DFT results

crystal; theory; energy from the start [eV]
Si: the Si(001) surface with 1 B, 1 P and 3 H added, and 1 Si removed, structure 93ce38; PBEsol; -1.54
HfO2: monoclinic HfO2 with 3 O added, in charge state −2, structure f79f4e; PBEsol; -0.29